## phosphorene/SiH heterobilayer
r²SCAN+rVV10 results
binding energy E_b: 10.3 meV/Å^2
interlayer distance: 2.70 Å
interface dipole Δ: 0.0293 eV

## MoSeTe/MoS₂ heterobilayer
r²SCAN+rVV10 results
binding energy E_b: 17.7 meV/Å^2
interlayer distance: 3.64 Å
interface dipole Δ: -0.134 eV

## TiNBr on HfNCl
r²SCAN+rVV10 results
binding energy E_b: 11.8 meV/Å^2
interlayer distance: 3.41 Å
interface dipole Δ: 0.0224 eV

## PtTeS/HfSe₂ heterobilayer
r²SCAN+rVV10 results
binding energy E_b: 14.7 meV/Å^2
interlayer distance: 3.30 Å
interface dipole Δ: 0.132 eV

## SrFI/ZrSe₂ heterobilayer
r²SCAN+rVV10 results
binding energy E_b: 10.7 meV/Å^2
interlayer distance: 3.62 Å
interface dipole Δ: -0.110 eV

## HfSe₂/MoTeS heterobilayer
r²SCAN+rVV10 results
binding energy E_b: 15.6 meV/Å^2
interlayer distance: 3.38 Å
interface dipole Δ: -0.0353 eV

## Sb₂Te₃/BiOBr heterobilayer
r²SCAN+rVV10 results
binding energy E_b: 12.2 meV/Å^2
interlayer distance: 3.59 Å
interface dipole Δ: 0.0362 eV

## phosphorene/SnS₂ heterobilayer
r²SCAN+rVV10 results
remark: unreliable, as it has next to no gap
binding energy E_b: 15.6 meV/Å^2
interlayer distance: 3.41 Å
interface dipole Δ: -0.113 eV

## ZrS₃/MoS₂ heterobilayer
r²SCAN+rVV10 results
binding energy E_b: 17.4 meV/Å^2
interlayer distance: 3.35 Å
interface dipole Δ: -0.0474 eV

## W₀.₇₅Mo₀.₂₅Te₂/MoSTe heterobilayer
r²SCAN+rVV10 results
binding energy E_b: 17.5 meV/Å^2
interlayer distance: 3.94 Å
interface dipole Δ: 0.0342 eV

## GeSe/HfNBr heterobilayer
r²SCAN+rVV10 results
binding energy E_b: 15.6 meV/Å^2
interlayer distance: 3.38 Å
interface dipole Δ: 0.135 eV

## HgI₂/HfNCl heterobilayer
r²SCAN+rVV10 results
binding energy E_b: 9.26 meV/Å^2
interlayer distance: 3.51 Å
interface dipole Δ: 0.0515 eV